Computed values

formula	case	functional	remark	result
SiO2 on Si(110)	Si atom (bonded to 3 Si at 2.35 to 2.41 Å; 2.1 Å from the defect's centre; 8.7 Å into the Si from the interface) at a Si vacancy (charge -1; spin moment 1 μB; 8.6 Å into the Si from the interface) in a stack	PBEsol ΔSCF on HSE06 geometries	atoms' shifts narrowly missed their lab check; one small model of the interface; the frozen core made Si's shifts 12% too large in test molecules	initial-state contribution to the Si 2p core-level shift relative to the mean line position inside the defect-free Si -0.41 eV; ΔBE(Si 2p), final-state term, w.r.t. mean line inside defect-free Si -0.40 eV
cubic In2O3	magnesium-silicon pair (Mg_In–Si_In), charge +1, spin 1/2, on the In site with 6 O at a mean 2.18 Å and the In site with 6 O at a mean 2.19 Å, about C1 symmetry, nucleus: Mg with 5 O at 2.06 to 2.15 Å, part of the defect, 2.13 Å from the atom with the most spin	r²SCAN on HSE06 geometries	a lower, rearranged state exists	magnesium-25 quadrupole coupling constant eQV_zz/h 7.75 MHz; net spin within the atom's Voronoi cell -0.005 electrons
a single Co adatom on Au(111) under 1.5% of biaxial tension	-	r²SCAN+rVV10	-	adatom–surface-atom exchange energy -0.392 eV
the gas-phase silylation VOCl3 + SiH2Cl2 → VO(SiHCl2)Cl2 + HCl	-	r²SCAN-D4//ωB97X-D3(BJ)	not checked against measurements	enthalpy of activation at 298 K (singlet pathway, from separated reactants) 154.1 kJ mol⁻¹